Simulation summary

OH-terminated a-MoO3 (4.1 OH/nm²) as a model for molybdenum native oxide, reaction Ru(tmm)(CO)3 → Ru(tmm)(CO)2* + CO (Ru(tmm)(CO)3 = tricarbonyl(trimethylenemethane)ruthenium) at a full inhibitor layer of butanethiol (bound by BuSH + OH* → C4H9S* + H2O; 4.1 per nm²), 1.46 nm² of surface per supercell / r2SCAN+rVV10 (remark: an unconfirmed saddle; one patch of a glass that a learned potential made) / Bader charge of the reacting O atom at the transition state -0.86 e / Bader charge of the reacting Ru atom at the transition state 0.89 e / Bader charge of the reacting C atom at the transition state 1.15 e